Computed values

With r2SCAN meta-GGA, we obtain for Li₇O₂ in P3̄m1, #164 a volume of 12.5 Å³/atom.
With r²SCAN+rVV10, we obtain for NbZr₃Se₈ in R3̄m, #166 a volume of 25.3 Å³/atom.
Calculations on Cu₅Ti₆Ta₆O₃₀H in P1, #1 with r2SCAN meta-GGA yield a volume of 13.7 Å³/atom.
Calculations on TiFe₃O₅F₃ in Pm, #6 with r²SCAN+U yield a volume of 10.8 Å³/atom.